Calculated properties

Formula, Symmetry, Theory, Formation energy [eV atom⁻¹]
Ti₂Pt₂GeSi, R3m, MACE-MPA-0 (machine-learned potential), -0.91
Y4ZrScZn6, C2/m, DFT (PBEsol), -0.32